Simulation summary

When a two-dimensional structure of TaSTe in R3m, rhombohedral (1L) is calculated with PBE+D3(BJ), the density of states within about 0.2 eV of the Fermi level is 1.014 states/eV per atom.
We ran GGA-PBE on the TaW(010) surface in Cmmm, orthorhombic (4.6 Å thick layer) and found that its work function is 4.7 eV.
We ran HSE on the (010) surface of SnSi2Ge3 in Cm (4.0 Å film, hydrogen-capped) and found that its computed band gap is 2.8 eV.
When a neutral vacancy on the Mg sublattice in MgZnO$_{2}$ in R-3m, rhombohedral (28 atoms per supercell, pure elements as reference) is calculated with PET-OMat-S (machine-learned potential), the formation energy is 6.9 eV.
When a Sb substitutional on Ti in TiSnTe$_{4}$ in P3m1, trigonal (1 out of 4) is calculated with PBE+D3(BJ), the lattice constant a is 4.023 Å, the lattice constant c is 12.53 Å, the mean distance from the doped site to its 6 nearest neighbours is 2.970 Å and the change in volume per atom is 2.690 %.
When the NiFe(001) surface in C2/m, monoclinic (17.0 Å thick layer) is calculated with r²SCAN, the density of states within about 0.2 eV of the Fermi level is 0.692 states/eV per atom, the spin polarisation near the Fermi level is -58.92 % and the largest spin moment on one atom is 3.111 μB.
In experiments on undoped HfO2 (phase not stated), the band gap is 6.0 eV. When a neutral O interstitial in rutile hafnium oxide (cell size N$_{atoms}$ = 24) is calculated with HSE06@PBE, the computed widest gap near the Fermi level is 6.059 eV and the computed gap between filled and empty levels is 6.059 eV.
When the (110) surface of InBi in F-43m (12.1 Å film) is calculated with WC, the ionization energy is 4.0 eV.
We ran GLLB-SC on MgZnSe2 in R3m and found that its mean electron effective mass is 0.16 m_e.
When a Ga substitutional on Ir in rutile-type iridium oxide (1 out of 8) is calculated with GGA-PBEsol, the density of states within about 0.4 eV of the Fermi level is 0.450 states/eV per atom.
We ran revPBE on the LaBiOSe$_{2}$(101) surface in P4/nmm, tetragonal (7.9 Å thick layer) (remark: doubtful: it includes the strain energy of another functional's geometry) and found that its surface energy is 0.4 J/m2.
When a (110) slab of Nb (niobium) (about 12 Å thick, with silver in place of the outermost niobium) is calculated with GGA-PBE, the density of states within about 0.2 eV of the Fermi level is 0.979 states/eV per atom.
We ran PET-OMat-S (machine-learned potential) on a neutral vacancy on the Te sublattice in PtTe$_{2}$ (platinum ditelluride) in P-3m1, trigonal (Te-rich limit, 27-atom supercell) (remark: doubtful: it includes the strain energy of another functional's geometry) and found that its formation energy is 1.6 eV.
When a neutral Se-on-Ge antisite (next to 2 S and 1 Se) in a sheet of Ge$_{2}$SSe (32 atoms per supercell, pure elements as reference) is calculated with GGA-PBE (remark: doubtful: it includes the strain energy of another functional's geometry), the formation energy is 1.8 eV.
When a Zn substitutional on Pd (4-fold site) in Pd$_{2}$Si (palladium silicide) in P31m, trigonal (1 out of 18) is calculated with GGA-PBEsol (remark: doubtful), the substitution energy is 1.3 eV.
We ran optB88-vdW on a two-dimensional structure of InSe (indium monoselenide) in R3m, rhombohedral (1L) and found that its mean electron effective mass is 0.18 m_e.